DFT results

SnPbSe₂ (P4/mmm, no. 123) / PBE / maximum phonon frequency at Γ (simulation cell): 89.78 cm⁻¹
Sc3B2AlN6 (Cm) / MACE-MPA-0 (machine-learned potential) / maximum phonon frequency at Γ (simulation cell): 1770 cm⁻¹
Si₄GeC₃ (P4̄3m, no. 215) / LDA / maximum phonon frequency at Γ (simulation cell): 668.9 cm⁻¹ / mixing energy relative to SiGe and SiC in the F4̄3m structure: 397.6 meV/atom
rock-salt PbSe (Fm-3m) / PET-OMAD-S (machine-learned potential) / maximum phonon frequency at Γ (simulation cell): 74.36 cm⁻¹
BaSrZrSnO₆ (Pmmm, no. 47) / PBEsol / maximum phonon frequency at Γ (simulation cell): 778.9 cm⁻¹
defect chalcopyrite CdIn2Se4 (I-4) / r²SCAN / maximum phonon frequency at Γ (simulation cell): 214.2 cm⁻¹
Cd₄Te₃Se (P4̄3m, no. 215) / bond-order (force field) / maximum phonon frequency at Γ (simulation cell): 204.4 cm⁻¹ / mixing energy relative to CdTe and CdSe in the F4̄3m structure: 9.449 meV/atom
Ti₂GeO₆ (C2, no. 5) / PBE / maximum phonon frequency at Γ (simulation cell): 939.8 cm⁻¹ / mixing energy relative to GeO₂ and TiO₂ in the P3221 structure: -1.255 meV/atom